Computed values

formula	space group	system	theory	result	expt.
Na2BaSnCl6	R3	-	B3LYP+SOC	computed minimum direct energy gap 5.132 eV; arithmetic mean of the Voigt and Reuss shear moduli 7.26 GPa; Young's modulus (Voigt–Reuss–Hill average) 19.03 GPa; single-crystal elastic constant C11 28.13 GPa; single-crystal elastic constant C12 14.77 GPa; single-crystal elastic constant C13 11.80 GPa	-
Fr2NbSeCl5	I4mm	+3% uniaxial strain along [001]	LDA+SOC	computed minimum direct energy gap 1.589 eV	-
CsH<sub>4</sub>Rb<sub>3</sub>Se<sub>4</sub>	P1	uniaxially strained by -1% along [100]	r2SCAN+D3(BJ)-ATM	computed minimum direct energy gap 3.145 eV	-
magnesium cadmium zinc selenide Mg<sub>2</sub>CdZn<sub>2</sub>Se<sub>5</sub>	R3m	+1% (0001) biaxial strain	hybrid DFT (HSE06)	computed minimum direct energy gap 2.191 eV	-
LaO<sub>6</sub>PbSb	P312	10 GPa	evGW0@PBEsol	computed minimum direct energy gap 4.325 eV	-
francium gold copper selenide FrAu<sub>2</sub>CuSe<sub>2</sub>	C2/m	with the lattice vectors of FrAu<sub>2</sub>CuS<sub>2</sub>	HISS	computed minimum direct energy gap 2.778 eV	-
magnesium cadmium sulfide MgCd<sub>2</sub>S<sub>3</sub>	P-3m1	+4.5% (0001) biaxial strain	TASK	computed minimum direct energy gap 2.631 eV	-
Br<sub>4</sub>GeK<sub>2</sub>	C2/m	+1% (001) biaxial strain	B3PW91	computed minimum direct energy gap 3.764 eV	-
Cl<sub>2</sub>O<sub>2</sub>Sr<sub>2</sub>Zn	C2/m	-	DFT (PBEsol)	computed minimum direct energy gap 4.119 eV	-
AgAlS<sub>2</sub> (silver aluminum sulfide)	R-3m	-	TASK	computed minimum direct energy gap 3.302 eV	AgAlS2 (chalcopyrite, I-42d): band gap = 3.13 eV
Cs-Ca-Mg-Bi compound Cs<sub>2</sub>CaMgBi<sub>2</sub>	P-4m2	-	r2SCAN0	computed minimum direct energy gap 2.108 eV	-
Al<sub>3</sub>As<sub>2</sub>GaP<sub>2</sub>	Amm2	-	revM06	computed minimum direct energy gap 3.454 eV	-
calcium zinc oxide Ca<sub>4</sub>ZnO<sub>5</sub>	I4	+1.8% [001]/[110] shear strain	r2SCAN+rVV10	computed minimum direct energy gap 3.848 eV	-
CuGa<sub>3</sub>P<sub>2</sub>S<sub>2</sub>	P-4m2	with the lattice vectors of CuIn<sub>3</sub>P<sub>2</sub>S<sub>2</sub>	HSE12	computed minimum direct energy gap 1.297 eV	-
Be2Cd2STe3	Pmm2	on the lattice of Be2Hg2STe3	BLYP+D4	computed minimum direct energy gap 0.985 eV	-
B<sub>4</sub>P<sub>3</sub>Sb	P3m1	uniaxially strained by +1% along [1-100]	hybrid DFT (HSE06)	computed minimum direct energy gap 1.796 eV	-